Computed values

Formula  Space group  Theory  Result
monoclinic InSe  -  r²SCAN+rVV10  Vzz(In) -14.8 ×10²¹ V/m²; EFG asymmetry (In) 0.29; In quadrupolar coupling constant CQ (absolute value) 277 MHz; highest-frequency In NQR line 45.8 MHz; Vzz(Se) -6.78 ×10²¹ V/m²; EFG asymmetry (Se) 0.39
La2Au6Al3  R-3c  r²SCAN  ε1 at 633 nm -2.8; optical dielectric constant (imaginary part, 633 nm) 17
LaNbNi10  Pmmm, orthorhombic  r²SCAN  magnetisation μ0M 0.22 T; degree of spin polarisation at the Fermi energy -46 %
K2EuWO4(PO4)  Ibca  r²SCAN  band gap pressure coefficient 26.9 meV/GPa; calculated band-gap deformation potential dE_g/d ln V -1.40 eV; calculated direct-gap volume deformation potential aV -1.33 eV; normalized volume derivative of the magnetic moment, (V/M)(dM/dV) 0.11; bulk modulus 52.3 GPa